Calculated properties

At the r²SCAN+rVV10 level, 1T-HfS₂ shows a ρ of 6.00 g/cm3, an E_compound − E_competing phases of -87 meV atom⁻¹ and an E_coh of 6.09 eV atom⁻¹. When it is measured, the density is 6.03 g/cm³ (hexagonal, theoretical density).

At the r²SCAN+rVV10 level, Sn(OH)2 (space group Fdd2) shows a ρ of 4.27 g/cm3, an E_compound − E_competing phases of 90 meV atom⁻¹ and an E_coh of 3.90 eV atom⁻¹.

At the r²SCAN level, KLiHfSe₃ (space group Cmcm, orthorhombic) shows a ρ of 5.20 g/cm3, an E_compound − E_competing phases of 10 meV atom⁻¹ and an E_coh of 4.28 eV atom⁻¹.

At the r²SCAN level, Ni₃CdZn₂ (space group P4/mmm, tetragonal) shows a ρ of 9.22 g/cm3, an E_compound − E_competing phases of 39 meV atom⁻¹, an E_coh of 3.13 eV atom⁻¹ and a N(EF) of 0.48 per eV per atom.